First-principles data

When one F atom replacing one O atom in a-InGaZnO$_4$ at a reduced density of 5.53 g/cm³ (at an O site originally bonded to Ga at 1.81 Å, Zn at 1.92 Å, In at 2.13 Å) is calculated with DFT (r2SCAN) (remark: a learned potential made the glass; not checked against measurements; one site in one model), the transition level below conduction band (+1/-1) is -0.56 eV.